DFT results

Formula & Space group & Case & Theory & Remark & Result & experiment \\
\hline
AlInPAs & R3m, No. 160 & -1% biaxial strain in the (0001) plane & PET-MAD-S 1.6 (machine-learned potential) & - & energy relative to the unstrained cell 2.124 meV/atom; mean in-plane stress, positive in tension -1.437 GPa & - \\
Ti3TaGe2 & I4mm, No. 107 & - & r2SCAN & without LO-TO splitting & top optical phonon 371 cm⁻¹ & - \\
lonsdaleite (C) & P63/mmc & - & PET-OMAD-S (machine-learned potential) & - & bulk modulus 429 GPa & C (diamond, Fd-3m): bulk modulus 443 GPa (polycrystal, CVD diamond) \\
Ti2TaZrGe2 & P4mm, No. 99 & - & PET-OMat-S (machine-learned potential) & - & elastic constant C44 80.35 GPa; Poisson's ratio (Hill average) 0.302 & - \\
Ti2RhC & P63/mmc & - & OFR2 & - & density of states within about 0.2 eV of the Fermi level 0.506 states/eV per atom & - \\
Ga2CoNb & P4/mmm, No. 123 & on the lattice of VCoGa2 & PBEsol+DMFT & - & largest lasting moment of a d shell in the paramagnet 0.235 μB; largest instantaneous moment of a d shell 1.699 μB; mass enhancement of the quasiparticles 1.396 & - \\
In8PAs6Sb & R3m & - & LDA & - & computed band gap 0.0 eV & - \\
Ru2O5 & C2/m, No. 12 & - & HSE06 & - & computed band gap 0.0 eV & - \\
Zn2RhV5 & P-4m2, No. 115 & - & r2SCAN & - & density 7.687 g/cm³; mean distance to the nearest neighbour 2.415 Å; lattice constant a 4.687 Å; lattice constant c 4.803 Å; mean distance from the Zn site to its 12 nearest neighbours 2.642 Å & - \\
CdPbSe2 & R3m, No. 160 & - & HSE06 & - & computed band gap 1.5 eV & - \\
zircon-type lutetium vanadate & - & +2% uniaxial strain along [110], other dimensions held & DD-RSH-CAM+SOC & - & computed smallest direct gap 6.092 eV & unstrained LuVO4 (I41/amd): band gap 3.8 eV (single crystal) \\
half-Heusler CoZrSb & - & - & vdW-DF2 & - & volume 20 Å³ per atom & - \\
PbBaSO6 & P312, No. 149 & on the lattice of RaPbSO6 & PBEsol & - & computed band gap 1.4 eV & - \\
SrLi4Sb2 & R-3m, No. 166 & - & PBEsol & without LO-TO splitting & top optical phonon 391 cm⁻¹ & - \\
Al3Cu2PtIr2 & Cmm2, No. 35 & - & r2SCAN & - & energy of formation -0.5 eV per atom & - \\
Al2GaP2N & Imm2, No. 44 & - & PET-OMAD-S (machine-learned potential) & - & bulk modulus 105 GPa & - \\